Computed values

| Crystal | Space group | System | Functional | Remark | Result |
|---|---|---|---|---|---|
| pristine Rh(111) | - | loss peak (mostly the C-H stretch of CH2 bonded to C and two Rh) in the infrared difference spectrum (after less before, reacting groups only, field normal to the surface, 20 cm-1 line width) of the step Et* + H* → C2H6 (earlier: C2H6 dissociates at a bond to H), 1.0 nm² cell | r2SCAN+rVV10 | not checked against measurements; the product may have lower forms | equivalent single-line IR intensity of the bleach (peak-height basis, per cell) 6.3 km/mol |
| cubic AuAl2 | Fm-3m | - | DFT (r2SCAN) | not checked against measurements | bulk ballistic conductance per unit area along [1-10] at 300 K 0.712 ×10¹⁵ S/m² |
| CH2CH2I adsorbed on Ru(0001) precovered with 1.9 (MeCp) per nm² | - | 1.59 nm² cell | optB88-vdW//rev-vdW-DF2 | the same calculation in rev-vdW-DF2 missed its lab check on clean surfaces; an adsorbed state may be short-lived | E_form (ref. CH4(g), HI(g), H2(g)) 0.69 eV |
| thermal atomic layer deposition of Ir by sequential exposure of Ir(211) to (η⁵-C₅H₄Et)Ir(η⁴-1,3-C₆H₈) and O3 | - | doses: 10 Pa for 2 s then 100 Pa for 10 s, with 5 s purges, chd: 1,3-cyclohexadiene | a mean-field microkinetic model on r2SCAN+rVV10//rev-vdW-DF2 (worse than guessing on published processes) | this model missed its lab check; every site acts as a step edge in the model; the precursor already loosens a ligand as it lands; the model has no sink for the precursor's carbon, so any that stays limits growth; crowding rests on a rough rule; saturation is unsure, as dense layers rebuild the surface | lower limit of the ALD temperature window (scanned from 50 to 400 °C) 400 °C |
| single antimony adatom at an A-type step, with its square microfacet, on Zn(0001) | - | - | transition-state theory on r2SCAN+rVV10 | this method missed its lab check on barriers | hop-over (roll-over) step-descent rate per path at 25 °C 7.2e+10 s⁻¹ |
| MoSi2 | I4/mmm | P trapped at a vacancy of Mo, P next to 7 Si and 1 Mo | PBEsol on rescaled r2SCAN geometries | not checked against measurements | ZPE-uncorrected E_bind(P_i–vacancy) with attraction taken as positive 3.97 eV; P–vacancy binding energy (relative to interstitial P, positive for attraction, with r2SCAN ZPE correction) 3.99 eV |
| α-Al2O3 | R-3c | interstitial Ni, net spin 2 μB at charge +2 and 1 μB at charge +1 | DD-r2SCAN | such barriers missed their lab check, and real ones can be far lower | ΔEb for e⁻ capture (Marcus), initial charge state +2 1.01 eV |
| (101)-oriented α-cristobalite SiO2 with a single-silanol surface concentration of 4.9 × 10¹⁴ cm⁻² | - | surface O atom (bonded to Si, and to Ge of the adsorbate; 0.1 Å above the adsorbate-free surface's top heavy atom) beside the adsorbed product of the step O-Ge(OMe)3* + Sb(SiMe3)3 → O-Ge(OMe)2(Sb(SiMe3)2)* + SiMe3(OMe) (earlier: Ge(OMe)4 binds at O-H and loses OMe as MeOH), coverage 0.61 per nm² | r2SCAN+rVV10 | the product may have lower forms | O-Si bond distance 1.61 Å; O(surface)-Ge(adsorbate) bond distance 1.77 Å |